Calculated properties

r²SCAN on r²SCAN+rVV10 geometries run on bare Pd(111), surface Pd atom (bonded to 9 Pd, and to O of the adsorbate; 0.1 Å above the adsorbate-free surface's top heavy atom) beside the adsorbed product of the step MoO2Cl2 → MoO2Cl* + Cl*, coverage 0.95 per nm² (remark: the product may have lower forms) finished: initial-state Bader charge of Pd (no core hole) = 0.08 e, Bader charge on Pd in the core-hole state, including the charge of the hole = 0.24 e
r²SCAN+rVV10 run on one Pd atom on free-standing pristine monolayer 1H-WSe2, where it lands finished: Pd Bader charge = 0.05 e, local magnetic moment on the Pd atom from Hirshfeld partitioning = 0.00 Bohr magnetons, spin moment of the whole cell (N↑ − N↓) = 0 Bohr magnetons, shortest palladium–selenium distance = 2.42 angstrom, shortest palladium–tungsten distance = 2.91 angstrom
r2SCAN run on interstitial Pd in amorphous WN, relaxed from the largest voids, site-averaged (remark: a learned potential made the glass) finished: electrons lost by Pd at the lowest-barrier hop's transition state (Bader analysis) = 0.18 e, QTAIM atomic volume of Pd at the saddle point of the hop with the smallest migration barrier = 15.8 Å³, magnetic moment on Pd at the transition state for the lowest-energy-barrier hop = 0.0 Bohr magnetons, nearest-neighbour distance of Pd at the saddle point of the lowest-barrier hop = 2.06 angstrom
r²SCAN+rVV10 run on Pd/GaS monolayer with one upper-face S monovacancy (one Pd atom, no substrate), landing site when arriving from above finished: Pd Bader charge = -0.43 e, local magnetic moment on the Pd atom from Hirshfeld partitioning = 0.00 Bohr magnetons, spin moment of the whole cell (N↑ − N↓) = 0 Bohr magnetons, shortest palladium–gallium distance = 2.41 angstrom
r2SCAN run on Ru (Fm-3m, cubic), Pd replacing Ru at the coherent twin interface with (111) twin plane finished: Bader charge of Pd at the site nearest the fault plane = -0.28 e, nearest-neighbour distance of Pd at the site closest to the fault plane = 2.685 angstrom, QTAIM charge of Pd at a site remote from the fault = -0.28 e, shortest bond length of Pd in the bulk-like region away from the fault = 2.713 angstrom, relaxation volume far from the fault = 1.3 Å³
r2SCAN run on Rh (Fm-3m), Pd on Rh's site at the coherent twin boundary on (111) finished: Bader charge of Pd at the site nearest the fault plane = -0.10 e, nearest-neighbour distance of Pd at the site closest to the fault plane = 2.705 angstrom, QTAIM charge of Pd at a site remote from the fault = -0.09 e, shortest bond length of Pd in the bulk-like region away from the fault = 2.706 angstrom, relaxation volume far from the fault = 1.1 Å³
r2SCAN run on TiSi2 (Fddd, orthorhombic), Pd diffusion via vacancies, on the Si sublattice, in a pair with one Si vacancy, cell setting with a < b < c finished: net atomic charge of Pd from Bader analysis, lowest-energy state = -0.96 e, Pd magnetic moment in the lowest-energy configuration = 0.0 Bohr magnetons, defect relaxation volume in the ground state = 2.9 Å³, minimum Pd-Si distance in the ground state = 2.51 angstrom, minimum Pd-Ti distance in the ground state = 2.56 angstrom
r2SCAN run on monoclinic HfO2 (P21/c, monoclinic), Pd(Hf), charge 0, atom: Pd with 6 O at 1.96 to 2.16 Å, part of the defect finished: ground-state partial charge on palladium from Bader analysis = 1.45 e
r2SCAN run on Mo (Im-3m, cubic), Pd replacing Mo at the peak of the γ-surface path for a 1/2[1-11] displacement on (110) finished: Bader charge of Pd at the site nearest the fault plane = -0.87 e, nearest-neighbour distance of Pd at the site closest to the fault plane = 2.721 angstrom, QTAIM charge of Pd at a site remote from the fault = -0.88 e, shortest bond length of Pd in the bulk-like region away from the fault = 2.778 angstrom, relaxation volume far from the fault = -0.6 Å³
r2SCAN run on Pd on Ti's site in amorphous Ti42C17N41, mean over sites (remark: a learned potential made the glass) finished: Pd Bader charge = 0.35 e, QTAIM atomic volume of Pd = 15.1 Å³, local magnetic moment of Pd = 0.0 Bohr magnetons, nearest-neighbour distance from Pd = 2.05 angstrom
r²SCAN (VASP) run on Al3Sc (Pm-3m), Pd on Sc's site at the antiphase boundary on (111), with a shift of 1/2[1-10] finished: Bader charge of Pd at the site nearest the fault plane = -2.0 e, distance from Pd on the site closest to the fault plane to its nearest Al neighbor = 2.588 angstrom, Pd off-site displacement (site nearest the fault plane) = 0.35 angstrom, QTAIM charge of Pd at a site remote from the fault = -2.2 e, shortest nearest-neighbour distance d(Pd–Al) at a site remote from the fault = 2.521 angstrom, Pd off-site displacement (far from the fault plane) = 0.62 angstrom
r²SCAN+rVV10 run on Pd adatom on free-standing 1H-MoSe2 monolayer with a MoSe_3 vacancy cut from the upper face, one Mo removed with three of its Se neighbours, adsorption site on approach from below finished: Pd Bader charge = -0.02 e, local magnetic moment on the Pd atom from Hirshfeld partitioning = 0.00 Bohr magnetons, spin moment of the whole cell (N↑ − N↓) = 0 Bohr magnetons, shortest palladium–selenium distance = 2.40 angstrom, shortest palladium–molybdenum distance = 2.73 angstrom
r2SCAN run on Pd_Ta in a-Ta36Si14N50, site-averaged (remark: a learned potential made the glass) finished: Pd Bader charge = 0.08 e, QTAIM atomic volume of Pd = 15.5 Å³, local magnetic moment of Pd = 0.0 Bohr magnetons, nearest-neighbour distance from Pd = 2.09 angstrom
r²SCAN+rVV10 run on single Pd adatom on suspended single-layer 1H-MoS2 containing one S vacancy in its upper face, at 2% biaxial tension, adsorption site on approach from below finished: Pd Bader charge = 0.23 e, local magnetic moment on the Pd atom from Hirshfeld partitioning = 0.00 Bohr magnetons, spin moment of the whole cell (N↑ − N↓) = 0 Bohr magnetons, shortest palladium–sulfur distance = 2.31 angstrom, shortest palladium–molybdenum distance = 2.72 angstrom
r²SCAN+rVV10 run on one Pd atom on free-standing graphene with a divacancy whose 4 rim atoms are replaced by N, where it lands finished: Pd Bader charge = 0.84 e, local magnetic moment on the Pd atom from Hirshfeld partitioning = 0.00 Bohr magnetons, spin moment of the whole cell (N↑ − N↓) = 0 Bohr magnetons, shortest palladium–nitrogen distance = 1.94 angstrom
r²SCAN+rVV10 run on one Pd atom on suspended single-layer 1T-HfSe2 with a closest-spaced pair of V_Se, one per face, relaxed adsorption geometry finished: Pd Bader charge = -0.90 e, local magnetic moment on the Pd atom from Hirshfeld partitioning = 0.00 Bohr magnetons, spin moment of the whole cell (N↑ − N↓) = 0 Bohr magnetons, shortest palladium–hafnium distance = 2.64 angstrom